Calculated properties

When the (110) surface of Hf13S24 [P-1] (outermost layer 12 S, subsurface 12 Hf and, on the other side, outermost layer Hf, subsurface 12 S) is calculated with r2SCAN, the mean E_surf is 0.23 J/m2 and the tensile surface stress averaged over both faces and all in-plane directions is -0.1 N/m.
We ran r2SCAN on the (01-12) surface of Nb6Zn7 [R-3m] (outermost layer NbZn2, subsurface Nb) and found that its surface energy σ is 2.13 J/m2.
We ran r2SCAN with HSE06 band edges on Li on Ta's site in β-Li3TaO4 [C2/c] and found that its triple acceptor level (2−/3−) above E_v is 2.90 eV, its triple acceptor level (2−/3−) below E_c is 3.32 eV, its transition level (3−/4−) above E_v is 3.23 eV and its transition level (3−/4−) below E_c is 2.98 eV.
When Cs2O2 (cesium peroxide) [Immm] is calculated with r2SCAN+rVV10 with HSE06 band edges (remark: only lower bounds), the Fermi-level limit for hole doping measured upward from the top of the valence band is -0.45 eV and the n-type doping limit below the CBM is 1.06 eV.
When the dilute limit of Si doping in Ni2HfSb [P63/mmc] is calculated with r2SCAN (remark: it replaces Sb; with a chemical potential of -0.44 eV for the replaced atom), the solution enthalpy referenced to the pure solute element is -1.19 eV.
We ran r2SCAN on the (101) surface of YCu2Ge2 [I4/mmm] (outermost layer Y, subsurface Cu) and found that its work function Φ is 2.54 eV.
When the (001) surface of Ca5In2N4 [Cmce] (outermost layer In, subsurface Ca) is calculated with r2SCAN, the surface relaxation Δz of the outer In atoms (relative to the slab center, outward positive) is 0.19 Å.
We ran PBE0 on Hf on Al's site next to Li on Al's site in wurtzite AlN [P63mc] and found that its pair binding energy for Hf_{Al}^+ + Li_{Al}^0 -> (Hf_{Al}–Li_{Al})^+ (energy cost of separating the pair) is 0.44 eV, its pair binding energy for Hf_{Al}^+ + Li_{Al}^- -> (Hf_{Al}–Li_{Al})^0 (energy cost of separating the pair) is 0.84 eV and its pair binding energy for Hf_{Al}^+ + Li_{Al}^2- -> (Hf_{Al}–Li_{Al})^- (energy cost of separating the pair) is 1.37 eV.
When the (100) surface of β-cobalt(II) sulfate (outermost layer O, subsurface S and 3 O, from the bulk band edges) is calculated with HSE06, the ionization potential is 10.38 eV.
We ran r2SCAN+rVV10 on the (100) surface of Sc5Bi4Te [I4/m] (outermost layer half a plane of ScTe, subsurface ScBi) and found that its surface energy σ is 0.83 J/m2.
We ran r2SCAN+rVV10 with HSE06 band edges on Si vacancy in Ba13Sn8Si6As22 [I-42m] (site 4d at 0 0.5 0.25) (remark: further charges may be stable) and found that its double donor level (2+/+) above E_v is 0.39 eV, its double donor level (2+/+) below E_c is 0.78 eV, its transition level (+/2−) above E_v is 0.72 eV, its transition level (+/2−) below E_c is 0.45 eV, its transition level (2−/4−) above E_v is 0.76 eV and its transition level (2−/4−) below E_c is 0.42 eV.
When the (10-11) surface of MgCN2 [P63/mmc] (ending in half a plane of Mg over N) is calculated with r2SCAN, the surface relaxation Δz of the outer Mg atoms (relative to the slab center, outward positive) is -0.44 Å.
When Mg substituting for Be in Be2PN3 [Cmc21] (at the chemical potential limit most favorable to the defect) is calculated with r2SCAN with HSE06 band edges (remark: further charges may be stable), the formation energy for E_F in the middle of the band gap is 1.19 eV.
We ran r2SCAN+rVV10 on the (110) surface of Cu2CdSnTe3S [Cm] (outermost layer half a plane of Cd, subsurface Te, from the bulk band edges) and found that its ionization potential is 4.79 eV.
When Li substituting for Cd in Mg2CdO3 [P-3m1] is calculated with DD-RSH-CAM, the transition level (+/−) above E_v is 1.54 eV and the transition level (+/−) below E_c is 3.45 eV.
When the (10-11) surface of skutterudite Rh2Ge3Se3 (outermost layer half a plane of Ge2Se2, subsurface GeSe2, Ge, 4 Rh, Ge, GeSe2, Ge2Se2 and GeSe2, from the bulk band edges) is calculated with HSE06, the conduction band minimum below the vacuum level is 4.10 eV.